Computed values

Ga2PdCo2IrMn2 (space group P-4m2), at 8 GPa by TASK -> magnetic moment 1.23 μB per atom
VNbO4 (space group Pmc21) by HSEsol -> magnetic moment 0.33 μB per atom
Fe2CuSe4 (space group C2/m) by r2SCAN meta-GGA -> magnetic moment 0.79 μB per atom
MnNaKH6 (space group P42/mmc) by r2SCAN meta-GGA -> magnetic moment 0.33 μB per atom